First-principles data

CaAg$_{2}$ [#74] by isotropic Eliashberg theory in r²SCAN → r2SCAN superconducting transition temperature from isotropic Eliashberg theory including any spin-orbit correction 0.0 K
Pd$_{3}$S$_{4}$ [#227] by isotropic Eliashberg theory in r²SCAN → r2SCAN superconducting transition temperature from isotropic Eliashberg theory including any spin-orbit correction 0.0 K
Ba$_{3}$Ga$_{2}$Ge$_{2}$ [#71] by isotropic Eliashberg theory in r²SCAN → r2SCAN superconducting transition temperature from isotropic Eliashberg theory including any spin-orbit correction 0.1 K
CaNi$_{2}$Sn [#194], spin-orbit: if heavy by Eliashberg theory (on r²SCAN's linear response, with PBEsol's spin-orbit correction) → r2SCAN superconducting transition temperature from isotropic Eliashberg theory including any spin-orbit correction 0.0 K, anisotropic Eliashberg T$_{c}$ (r2SCAN, with any spin-orbit correction) 0.0 K, electron-phonon coupling parameter λ$_{el}$-ph 0.27, logarithmically averaged phonon energy ħω_log 12.2 meV, γ (r2SCAN, with SOC correction if any) 6.60 mJ/(mol K²), product λ⟨ω²⟩ of EPC constant and mean square phonon frequency in r2SCAN, with any SOC correction 59 meV²
Ti3C2N [P-3m1], spin-orbit: if heavy by isotropic Eliashberg theory in r²SCAN → r2SCAN superconducting transition temperature from isotropic Eliashberg theory including any spin-orbit correction 0.0 K
BaSrPtZn [Amm2], spin-orbit: if heavy by Eliashberg theory (on r²SCAN's linear response, with PBEsol's spin-orbit correction) → r2SCAN superconducting transition temperature from isotropic Eliashberg theory including any spin-orbit correction 0.0 K, anisotropic Eliashberg T$_{c}$ (r2SCAN, with any spin-orbit correction) 0.0 K, EPC constant λ (r2SCAN, SOC-corrected where applicable) 0.33, logarithmic average phonon frequency ω$_{log}$ in r2SCAN, including any spin-orbit correction 7.9 meV, γ (r2SCAN, with SOC correction if any) 7.29 mJ/(mol K²), product λ⟨ω²⟩ of EPC constant and mean square phonon frequency 32.6 meV²
shandite-type Rh$_{3}$In$_{2}$S$_{2}$ by isotropic Eliashberg theory in r²SCAN → r2SCAN superconducting transition temperature from isotropic Eliashberg theory including any spin-orbit correction 0.5 K
Zr4NiP [P4/mcc] by isotropic Eliashberg theory in r²SCAN → r2SCAN superconducting transition temperature from isotropic Eliashberg theory including any spin-orbit correction 2.4 K
Zr6CoAs2 [P-62m] by isotropic Eliashberg theory in r²SCAN → r2SCAN superconducting transition temperature from isotropic Eliashberg theory including any spin-orbit correction 1.5 K
Ti$_{3}$PdC$_{2}$ [#194] by isotropic Eliashberg theory in r²SCAN → r2SCAN superconducting transition temperature from isotropic Eliashberg theory including any spin-orbit correction 2.5 K
TiZnAl$_{2}$ [#123] by isotropic Eliashberg theory in r²SCAN → r2SCAN superconducting transition temperature from isotropic Eliashberg theory including any spin-orbit correction 0.0 K
La$_{12}$Ni$_{6}$Zn [#204] by isotropic Eliashberg theory in r²SCAN → r2SCAN superconducting transition temperature from isotropic Eliashberg theory including any spin-orbit correction 4.6 K